First-principles data

## interstitial O at the interface between SiO2 and Si0.75Ge0.25(001) strained to the Si lattice, 1.8 Å into the Si0.75Ge0.25 from interface 1, bonded to 2 Si at charge 0, bonded to 2 Si at charge -2
r2SCAN results
remark: one site in one model; its rebonding leaves an atom further out short of a bond; the defect moves or rebonds away from this site; its depth differs with its charge; the same calculation in HSE06 missed its lab check
effective correlation energy U (charge -1): -2.57 eV

## zinc on the aluminum site near the interface of a-Al2O3 on a-InGa3Zn2O8, 0.2 Å into the amorphous Al2O3 from interface 2, at a site bonded to 4 O
HISS results
remark: one site in one model; involves a charge at which the stack's own anions bond to each other; the same calculation in HSE06 missed its lab check
effective correlation energy U (charge 0): -0.33 eV

## interstitial C atom near the interface of a Si4O5N2 layer on Si(001), 0.7 Å into the Si from interface 2, bonded to 1 H + 3 Si at charge +2, bonded to 3 Si at charge -2
HSE06 results
remark: one site in one model; includes a wider rearrangement of the stack; its rebonding leaves an atom further out short of a bond; the defect moves or rebonds away from this site; this method missed its lab check
effective correlation energy U (charge 0): 0.98 eV

## C at an interstitial site near the interface between (0001)-oriented 4H-SiC and its Al2O3 overlayer, 2.8 Å into the amorphous Al2O3 from interface 1, the Si face, (0001), of 4H-SiC against Al2O3, bonded to 1 Al + 2 O at charge +2, bonded to 2 Al + 1 H + 1 O at charge -2
TASK results
remark: one site in one model; its rebonding leaves an atom further out short of a bond; the defect moves or rebonds away from this site; the same calculation in HSE06 missed its lab check
effective correlation energy U (charge 0): 1.02 eV
effective correlation energy U (charge -1): 0.86 eV

## V_O near the HfO2/GaAs(110) interface, 0.0 Å into the GaAs from interface 1, the upper (110) face of GaAs against HfO2, at a site bonded to 1 Ga + 1 Hf
TASK results
remark: one site in one model; the same calculation in HSE06 missed its lab check
effective correlation energy U (charge +1): -0.11 eV
effective correlation energy U (charge 0): 1.39 eV
effective correlation energy U (charge -1): 0.12 eV

## H interstitial near SiO2 on both polar faces of Al0.25Ga0.75N, 2.6 Å into the Al0.25Ga0.75N from interface 2, the N face, (000-1), of Al0.25Ga0.75N against SiO2, bonded to 1 N at charge +1, bonded to 3 Al at charge -1
HSE06 results
remark: one site in one model; the H stays a proton, with its electrons on the stack's own atoms; its depth differs with its charge; this method missed its lab check
effective correlation energy U (charge 0): -1.40 eV

## O interstitial near the amorphous HfO2/amorphous InGaZnO4 interface, 3.2 Å into the amorphous HfO2 from interface 2, bonded to 1 Hf + 1 O at charge +2, bonded to 1 Ga + 2 In + 1 Zn at charge -2
r2SCAN results
remark: one site in one model; the defect moves or rebonds away from this site; its depth differs with its charge; the same calculation in HSE06 missed its lab check
effective correlation energy U (charge 0): 1.85 eV

## In vacancy near the interface of Al2O3 on an In-terminated InP(001) surface, 1.2 Å into the InP from interface 1, the upper cation-terminated (001) face of InP against Al2O3, at a site bonded to 2 O + 2 P
TASK results
remark: one site in one model; the same calculation in HSE06 missed its lab check
effective correlation energy U (charge -2): -0.05 eV